First-principles data

| Crystal | Space group | System | Theory | Distance from the Cr atom to its nearest neighbour, O (charge +2) [Å] | Displacement of the Cr atom from the lattice site (charge +2) [Å] | Distance from the Cr atom to its nearest neighbour, O (charge +1) [Å] | Displacement of the Cr atom from the lattice site (charge +1) [Å] | Distance from the Cr atom to its nearest neighbour, O (charge 0) [Å] | Displacement of the Cr atom from the lattice site (charge 0) [Å] |
|---|---|---|---|---|---|---|---|---|---|
| ZrO2 | Pca21 | Cr on Zr's site | DFT-HSE06 | 1.58 | 0.24 | 1.59 | 0.33 | 1.78 | 0.26 |